Within r2SCAN+rVV10, ordered K0.4Na0.6N3 (space group C2/m) is found to have an atomic volume of 15 Å^3/atom.
The (0001) surface of ThIr5 (space group P6/mmm) was studied in DFT-PBE, where its E_surf equals 2.3 J/m^2.
CaMgNi (space group P-62m) was studied in DFT-r2SCAN, where its magnetization M equals 0.0 μB/atom.
ZnGa8As9 (space group I-4m2) was studied in DFT-r2SCAN, where its mass density equals 5.28 g/cc, its energy above the convex hull of competing phases equals 20 meV atom⁻¹, its cohesive energy E_c equals 3.19 eV atom⁻¹ and its D(E_F) equals 0.20 per eV per atom.
HF assisted by trifluoroacetic acid at T = 160 °C and P = 3000 Pa was studied in PySCF (B3LYP, small basis) (remark: the pressure is the additive's, beside 1,000 Pa of HF), where its branching fraction of the additive-assisted channel in nitride etching equals 0.99, its additive-assisted transition-state energy on oxide equals 0.11 eV, its log₁₀ of the etch rate R_nitride in nm·min⁻¹ equals -0.91 and its log₁₀ of the selectivity S for nitride equals 4.97.
as-grown Ge:Ga (Ga concentration 10^20.05 cm⁻³, growth at 700 °C) was studied in HSE (25% exact exchange in Si, 33% in Ge) defect energies in mass action (remark: an upper limit), where its common logarithm of the compensating charge per cubic centimetre equals 12.
EuRu2C2 (space group Fddd) was studied in DFT-r2SCAN, where its magnetization M equals 1.4 μB/atom.
The (201) surface of TaON (space group P213) was studied in DFT-r2SCAN, where its E_surf equals 0.6 J/m^2.
Within DFT-r2SCAN, In2CrGeO8 (space group Amm2) is found to have an atomic volume of 13 Å^3/atom.
Within DFT-r2SCAN, Sr3CaTiO6 (space group R-3c) is found to have an atomic volume of 14 Å^3/atom.
YAuTe2 (space group R-3m) was studied in r2SCAN+rVV10, where its enthalpy of formation equals -0.9 eV atom⁻¹.
Within DD-r2SCANH with spin-orbit coupling, Sr2TiGeO6 (space group Fm-3m) is found to have a bandgap difference (lowest direct − fundamental, DD-r2SCANH) of 0.00 eV.
Within DFT-r2SCAN, TiMo2CN2 (space group P6_3/mmc) is found to have a maximum local magnetic moment of 0.58 μB, a saturation magnetization of 0.00 T, an absolute spin polarisation at the Fermi level of 0.0 % and an energy gain of the FM state over the most stable alternative spin configuration of -5 meV per magnetic atom.
Fe2TlAs2 (space group Cmcm) was studied in DFT-r2SCAN, where its magnetization M equals 0.0 μB/atom.
Within DFT-r2SCAN, RhAlSi (space group Pnma) is found to have a mass density of 6.07 g/cc, an energy above the convex hull of competing phases of 137 meV atom⁻¹, a cohesive energy E_c of 5.21 eV atom⁻¹ and a D(E_F) of 0.41 per eV per atom.
Within DFT-r2SCAN, LiSr2PdH5 (space group Pmmm) is found to have a calculated VBM–CBM gap of 0.0 eV.